We ran r2SCAN+SOC on a neutral Zn antisite on the Ru site (Zn(Ru)) (next to 6 Ru, 6 Si and 2 Zn) in monoclinic Ru6ZnSi5 (C2/m) (24-atom cell, from the pure elements) (remark: doubtful: it includes the strain energy of another functional's geometry) and found that its formation energy is 2.27 eV.
When a neutral He interstitial (He(i)) in monoclinic MnRh2TeO8 (P2/m) (24-atom cell, from the pure elements) is calculated with BEEF-vdW (remark: doubtful: it includes the strain energy of another functional's geometry), the formation energy is 1.94 eV.
We ran r2SCAN+SOC on a neutral Al monovacancy (V(Al)) (site 3 of 3) in tetragonal La2Au3GaAl4 (P-4m2) (30-atom cell, from the pure elements) (remark: doubtful: it includes the strain energy of another functional's geometry) and found that its formation energy is 1.69 eV.
When a neutral Zn monovacancy (V(Zn)) in trigonal ordered Cs0.5K0.5ZnAs (P-3m1) (24-atom cell, from the pure elements) is calculated with BLYP+D3(BJ) (remark: doubtful: it includes the strain energy of another functional's geometry), the formation energy is 1.58 eV.
When a neutral Se monovacancy (V(Se)) (site 1 of 2) in trigonal ordered ZnS0.625Se0.25Te0.125 (P3m1) (48-atom cell, from the pure elements) is calculated with PET-OMat-S (machine-learned potential), the formation energy is 3.38 eV.
When a neutral Al antisite on the Ga site (Al(Ga)) (site 4 of 4) in orthorhombic InGa4AlP6 (Pmm2) (24-atom cell, from the pure elements) is calculated with optB86b-vdW (remark: doubtful: it includes the strain energy of another functional's geometry), the formation energy is -0.48 eV.
We ran r2SCAN+rVV10 on a neutral Co antisite on the Y site (Co(Y)) in tetragonal YCoGe (P4/nmm) (24-atom cell, from the pure elements) and found that its formation energy is 2.64 eV.
We ran PBEsol on a neutral Pd monovacancy (V(Pd)) (site 1 of 3) in tetragonal ScPd5In4 (P4/mmm) (40-atom cell, from the pure elements) and found that its formation energy is 0.97 eV.
We ran r2SCAN+rVV10 on a neutral Ni interstitial in Ra2IrNiO6 (Fm-3m) (30-atom cell, from the pure elements) (remark: doubtful: it includes the strain energy of another functional's geometry) and found that its formation energy is 2.05 eV.
We ran r2SCAN+D4 on a neutral P monovacancy (V(P)) (next to 1 Al, 2 Ga and 1 In) in monoclinic ordered In0.2Ga0.4Al0.4P (Cm) (30-atom cell, from the pure elements) (remark: doubtful: it includes the strain energy of another functional's geometry) and found that its formation energy is 3.86 eV.
We ran PBEsol on a neutral Sr vacancy (site 1 of 2) in Sr2NiGe (R3m) (28-atom cell, from the pure elements) and found that its formation energy is 2.22 eV.
We ran LDA on a neutral O interstitial (O(i)) in trigonal Na2ZrF6 (P-31m) (27-atom cell, from the pure elements) (remark: doubtful: it includes the strain energy of another functional's geometry) and found that its formation energy is 2.21 eV.
When a neutral Mg vacancy (next to 6 Mg and 6 Sc) in Mg5Sc4 (I4/mmm) (27-atom cell, Sc-rich) is calculated with PET-OMat-S (machine-learned potential), the formation energy is 1.47 eV.
We ran r²SCAN on a neutral H interstitial (H(i)) in tetragonal V4SbSe8 (I-4m2) (26-atom cell, from the pure elements) (remark: doubtful: it includes the strain energy of another functional's geometry) and found that its formation energy is 0.70 eV.
We ran r²SCAN on a neutral C interstitial (C(i)) in tetragonal V4MoAl (P4/mmm) (24-atom cell, from the pure elements) and found that its formation energy is 0.12 eV.
When a neutral Pd monovacancy (V(Pd)) (next to 9 Pd and 3 Ti) in triclinic Ti2Pd5 (P-1) (28-atom cell, Pd-rich) is calculated with r²SCAN, the formation energy is 1.70 eV.